Compound; Case; Theory; Smallest-magnitude principal value of the ¹³C hyperfine tensor [MHz]; A(¹³C) principal value (second largest in magnitude) [MHz]; Principal ¹³C hyperfine coupling constant of largest magnitude [MHz]; Core-polarization contribution to the ¹³C isotropic hyperfine coupling constant [MHz]
4H-carborundum; Si-site Mn, 4H polytype, charge -2, spin 5/2, on the hexagonal site of Si, about C3v symmetry, nucleus: C with 4 Si at 1.86 to 1.90 Å, 4.78 Å from the atom with the most spin, mean of 9 alike; HSE06 hybrid DFT; 1.53; 1.53; 2.49; -0.13